We ran DFT (LDA) on 2H-TaS2 (+1.5% biaxial strain in the (0001) plane) and found that its density of states within about 0.2 eV of the Fermi level is 0.813 states/eV per atom, its energy relative to the unstrained cell is 6.682 meV/atom and its mean in-plane stress, positive in tension is 4.043 GPa.
When Hf2RhPt3 (P4mm) (on the lattice of Hf2RhAu3) is calculated with MACE-MPA-0 (machine-learned potential), the lowest optical phonon at the zone centre (negative if imaginary) is 30.53 cm⁻¹.
We ran OFR2 on SbRh3 (Pm-3m) (-2.4% biaxial strain in the (001) plane) and found that its density of states within about 0.2 eV of the Fermi level is 0.539 states/eV per atom, its mean Fermi velocity is 3.495 10⁵ m/s, its energy relative to the unstrained cell is 20.96 meV/atom and its mean in-plane stress, positive in tension is -9.410 GPa.
We ran PET-OMat-S (machine-learned potential) on W5MoN6 (P-62m) and found that its volume is 10.3 Å³ per atom.
When FeMg2 (Cmcm) is calculated with hybrid DFT (HSE06), the density of states within about 0.2 eV of the Fermi level is 0.428 states/eV per atom, the spin polarisation near the Fermi level is -22.45 % and the largest spin moment on one atom is 3.137 μB.
When Ba6SnS8 (Fm-3m) is calculated with PET-MAD-S 1.6 (machine-learned potential), the bulk modulus is 42 GPa.
When Cs2H2SSe (Pm) (on the lattice of Rb2H2SSe) is calculated with hybrid DFT (HSE06), the calculated band gap is 4.09 eV.
We ran hybrid DFT (HSE06) on In2Ga3P2Sb3 (R3m) (on the lattice of In2Ga3P2As3) and found that its calculated band gap is 0.00 eV.